Computed values

MgIrCoAl [F-43m, cubic] / HSE06 hybrid DFT / density of states within about 0.2 eV of the Fermi level: 0.251 states/eV per atom / mean Fermi velocity: 9.461 10⁵ m/s
In<sub>2</sub>GaN<sub>3</sub> [P31m, trigonal] / GGA-PBEsol (remark: doubtful) / extinction coefficient at 193 nm: 1.182
RbYIn2Cl6 [R3], neutral H interstitial, 30-atom cell / SCAN+rVV10 / calculated widest gap near the Fermi level: 1.850 eV / calculated gap between filled and empty levels: 0.804 eV
(10-11) RhPd<sub>4</sub> surface [R-3m, rhombohedral], 4.7 Å film / r2SCAN meta-GGA / work function: 5.08 eV